Crystal & Symmetry & Case & Theory & Surface energy [J m⁻²] \\
\hline
Fe$_{13}$Co$_{3}$ & P4/mmm & (201) surface plane & r2SCAN meta-GGA & 2.70 \\
trirutile CoTa$_{2}$O$_{6}$ & - & (103) surface plane & r2SCAN meta-GGA & 1.34 \\